Calculations on the gas-phase dissociation LaCl2(OEt)⁻ → LaCl(OEt)⁻ + Cl with ωB97M-V//ωB97X-D3(BJ) (remark: not checked against measurements) yield a dissociation energy at 0 K of 5.40 eV.

Calculations on gaseous BH(PH3) (name: hydrido(phosphine)boron) with binary-encounter-Bethe (BEB) theory on G0W0 levels//ωB97X-D3(BJ) (remark: this method missed its lab check) yield a peak total electron-impact ionization cross section of 8.09 Å².

With ωB97M-V/C-PCM//B3LYP-D4, we obtain for the Sn-O hydrolysis step in acidic wet etching of SnO (modeled by the Sn(OH)-OSnOH cluster) with aqueous H3O⁺ (explicit solvation by 3 extra waters, 1 molar etchant, hydrolytic mechanism) (remark: this method missed its lab check; includes the metal's uptake of water; the metal may hold too few waters; forms with a further bridge, which can be much lower, were left out) a Gibbs energy of the reactant complex relative to the separated reactants (25 °C) of -125.0 kJ/mol and a Gibbs energy of the product complex relative to the separated reactants (25 °C) of -108.6 kJ/mol.

Calculations on the HfSSe/SnS2 heterobilayer, HfSSe top layer (Se-Hf-S from below) offset by 5/12 of the cell's long diagonal from AbC CaB stacking (upper-case anion and lower-case cation sites, lettered from below, strained to a common lattice, AbC AbC located at 1/3) with r2SCAN+rVV10 (remark: not checked against measurements) yield an energy relative to AbC AbC stacking of 10.50 meV per unit cell, an interlayer spacing between the facing atomic planes of 3.157 Å and an electrostatic potential step (vacuum above minus below) of 51.9 mV.

Calculations on the CH3CH2OH* → CH2CH2OH* + H* step on the (0001) facet of Ru precovered with 1.3 COD per nm² (1.59 nm² cell, cod: 1,5-cyclooctadiene) with harmonic transition-state theory on optB88-vdW//rev-vdW-DF2 (remark: the same calculation in rev-vdW-DF2 missed its lab check on clean surfaces' barriers) yield a log10 of the forward rate constant in s⁻¹ (200 °C) of 4.4, a log10 of the forward rate constant in s⁻¹ (300 °C) of 5.7, a log10 of the forward rate constant in s⁻¹ (400 °C) of 6.6 and a log10 of the backward rate constant in s⁻¹ (300 °C, per site at unit coverages) of 5.8.

Calculations on the reaction O-H* + SnMe(NMe2)3 → O-SnMe(NMe2)2* + HNMe2 (first ligand exchange) on a-InGaZnO4 (6.9 OH/nm²) (computational cell spanning 1.16 nm^2) with r2SCAN+rVV10 (remark: one patch of a glass that a learned potential made) yield a theoretical gap of the thin slab with its surface states (before the step) of 1.87 eV and a theoretical gap of the thin slab with its surface states (after the step, with any gaseous product gone) of 0.93 eV.

Calculations on AbbA CbA stacking of ZrSSe (S-Zr-Se, bottom to top) on GaSe (site order bottom to top, uppercase = anion, coherently strained layers) with rev-vdW-DF2 (remark: not checked against measurements) yield a valence band maximum relative to the vacuum above of -6.015 eV and a conduction band minimum relative to the vacuum above of -5.378 eV.

Calculations on a pair made of a vacant O site and a vacant Si site in zircon (ZrSiO4) (charge -3, spin 1/2, about Cs symmetry, nucleus: Zr with 7 O at 2.14 to 2.30 Å, with the most spin) with r2SCAN on HSE06 geometries (remark: hardly checked against measurements for such a metal; much of the isotropic part may be the PAW potential's error; the isotropic part is numerically unsure by about 3 MHz; the orbital term is left out, and may be large; the isotropic part lacks core polarization; in a test radical the isotropic part was over 25% off the all-electron value) yield an isotropic ⁹¹Zr hyperfine coupling a of -76.3 MHz.